With AM05, we obtain for ordered Sc0.5Al0.5N (No. 115) (remark: doubtful: it includes the strain energy of another functional's geometry) an energy of mixing from AlN and ScN in the F-43m structure of 100.9 meV/atom.